| formula | case | method | remark | result |
|---|---|---|---|---|
| Si–Si bond cleavage in Si(OH)3-Si(GeH3)3 (SiGe cluster model) by H2O in aqueous solution | 3 further explicit waters, in pure water, direct path with no adduct | PBE0-D3(BJ)/SMD//B3LYP-D4 | this method missed its lab check | G(reactant complex) − G(separated reactants) at 25 °C -1.8 kJ/mol; first-step activation free energy measured from the separated reactants (Si–O formation with Si–Si scission and H transfer, 25 °C) 79.6 kJ/mol; Gibbs free energy of the intermediate (bond cleaved, new group on the central atom) relative to the separated reactants at 25 °C 41.6 kJ/mol; Gibbs free energy change from the isolated reactants to the second transition state (hydrogen transfer) at 25 °C 42.0 kJ/mol; ΔG_PC relative to isolated reactants (T = 25 °C) -65.5 kJ/mol |
| 5-fold site on the ScF3(100) surface | reaction Sc(OiPr)* + F* + iPrOH(g) → Sc(OiPr)2* + HF(g) at a top Sc atom (originally bonded to 5 F), 1.62 nm² cell | r2SCAN+rVV10 | not checked against measurements; a state may be metastable; includes a rearrangement of the surface | reaction energy for uptake of the ligand 0.44 eV |
| the reaction Ru(Me-amd)2(CO)2* → Ru(CH3NC(CH3)NCH2)(Me-amd)(CO)2* + H* on Al-terminated RuAl(100) precovered with 2.5 CH3 per nm² | 1.61 nm² cell, Me-amd: N,N'-dimethylacetamidinate | optB88-vdW//rev-vdW-DF2 | the same calculation in rev-vdW-DF2 missed its lab check on clean surfaces' barriers; the barrier may be far too high, as the path may not begin at the reactant's lowest pose | transition-state energy relative to the adsorbed reactant 1.71 eV |
| the gas-phase silylation Ni(EtCp)2 + SiH4 → Ni(EtCp)(SiH3) + EtCpH | EtCpH: 1-ethylcyclopentadiene | transition-state theory with Eckart tunneling on ωB97M-V//ωB97X-D3(BJ) | not checked against measurements | log10(k_∞/cm³ molecule⁻¹ s⁻¹) at 100 °C -36.7; log10(k_∞/cm³ molecule⁻¹ s⁻¹) at 200 °C -31.8; log10(k_∞/cm³ molecule⁻¹ s⁻¹) at 300 °C -28.6; log10(k_∞/cm³ molecule⁻¹ s⁻¹) at 400 °C -26.3 |
| initially bare monoclinic WO3(001), after adsorbing 2.8 HCl per nm² | removal of one surface atom as H2O(g), 1.08 nm² cell | HSE06//r2SCAN+rVV10 | not checked against measurements; an upper bound | lowest-energy removal cost among the sites examined, any ligands taken off the surface 0.89 eV |
| amorphous phase of In-Ga-Zn-O with 1:3:2 cation stoichiometry | O atom (bonded to 1 In, 1 Ga and 1 Zn; to 1 In, 1 Ga and 2 Zn without the defect; 2.56 Å from the defect) at an O vacancy with one H 2.5 Å away (charge -1; as H on metal; the missing O was bonded to 2 In, 1 Ga and 1 Zn; the metals nearest to the vacant site are In at 1.8 Å, In at 1.9 Å, Ga at 2.3 Å, Zn at 2.5 Å and Zn at 3.7 Å) | HSE06 on r2SCAN geometries | such values missed their lab check; a learned potential made the glass; metals trap two of the electrons, and in HSE06 such forms are almost never as stable as charge +1 | NQCC C_Q for ¹⁷O 3.79 MHz |
| cubic diamond (C) | Re_{C} center, charge +1, spin 1, about Td symmetry, nucleus: C with 4 C at 1.54 Å, 3.57 Å from the atom with the most spin, mean of 6 alike | PBEsol on HSE06 geometries | - | isotropic ¹³C hyperfine coupling constant 0.05 MHz; anisotropic ¹³C HFC A_aniso (A∥ = A_iso + 2A_aniso) 0.42 MHz; site spin magnetisation (Voronoi-cell integration) 0.000 electrons |
| Si-centred dangling bond with C₃ back-bonds near the nitrogen-incorporated SiO2/4H-SiC polar-face interfaces | 0.7 Å into the 4H-SiC from interface 1, the Si face, (0001), of 4H-SiC against nitrided SiO2, total charge -1, reaction: Si-H + H in a bond of the channel → bare Si + H2 | DFT (r2SCAN) | one path at one site in one model; only one step of a longer route, starting from an intermediate; the same calculation in HSE06 missed its lab check | energy of the initial state relative to the neutral dangling bond alone, H2 in the gas and an electron at the conduction edge of 4H-SiC -0.62 eV; energy of the transition state relative to the neutral dangling bond alone, H2 in the gas and an electron at the conduction edge of 4H-SiC 0.87 eV; energy of the final state relative to the neutral dangling bond alone, H2 in the gas and an electron at the conduction edge of 4H-SiC 0.09 eV |